DFT results

Formula	Symmetry	Case	Theory	Remark	Ionisation energy [eV]
Sc2CF2	-	sheet	HSE12	-	5.37
(010) NiScP surface	No. 62	d<sub>slab</sub> = 7.4 Å	HSE06	-	3.96
Sb2STe2	R-3m	sheet, 1 layer	r2SCAN+rVV10	-	5.13
(001) CuSr<sub>2</sub>P<sub>2</sub>O<sub>8</sub> surface	No. 12	d<sub>slab</sub> = 18.8 Å	r2SCAN+D3(BJ)-ATM	not the ground state	5.93
HfTeSe<sub>4</sub>	No. 10	2D sheet, 2 layers thick	r2SCAN+D3(BJ)	-	5.77
(100) ZnHg<sub>2</sub>S<sub>3</sub> surface	No. 36	d<sub>slab</sub> = 18.1 Å	rMS-RPBEl	-	5.59
(11-20) IrMgRbCl<sub>6</sub> surface	No. 149	d<sub>slab</sub> = 12.5 Å	LDA	-	6.26
MgAs<sub>2</sub>	-	(001)-oriented slab, thickness t ≈ 8 Å	PBEsol	-	4.51
(11-20) ScKSe<sub>2</sub> surface	No. 166	d<sub>slab</sub> = 5.9 Å	HSE06	-	4.79
GaN	-	(110)-oriented slab, thickness ~8 Å, Al replacing the outermost Ga atoms	LDA	-	4.69
(100) ZnHg<sub>2</sub>O<sub>3</sub> surface	No. 36	d<sub>slab</sub> = 5.3 Å	r2SCAN	-	5.46
(010) GaIn<sub>2</sub>P<sub>2</sub>Sb surface	No. 8	d<sub>slab</sub> = 6.3 Å	r2SCAN+SOC	-	5.15
(11-20) wurtzite CdO surface	-	d<sub>slab</sub> = 3.6 Å	HSEsol	-	7.01
(100) ordered CdS<sub>0.2</sub>Te<sub>0.8</sub> surface	No. 119	d<sub>slab</sub> = 6.8 Å	HSE12s	-	5.73
CsVCl6	F-43m	(110) surface, 14.2 Å film	HSE06	-	7.99
(100) AlInCu<sub>2</sub>Se<sub>4</sub> surface	No. 121	d<sub>slab</sub> = 11.3 Å	HSE06	-	5.19